DFT results

With r²SCAN, we obtain for Mg4CuGa in I422 (under biaxial strain of -1.5% in the (100) plane) (remark: without LO-TO splitting) a highest Γ-point phonon frequency of 278 cm-1.

With rVV10, we obtain for stibnite Sb2S3 in Pnma (remark: without LO-TO splitting) a highest Γ-point phonon frequency of 313 cm-1.

With GGA-PBEsol, we obtain for HfPtNi2 in P4/mmm (remark: without LO-TO splitting) a highest Γ-point phonon frequency of 233 cm-1.

Calculations on TaVCSe2 in P3m1 (in the unit cell of TaNbCSe2) with rVV10 (remark: without LO-TO splitting) yield a highest Γ-point phonon frequency of 510 cm-1.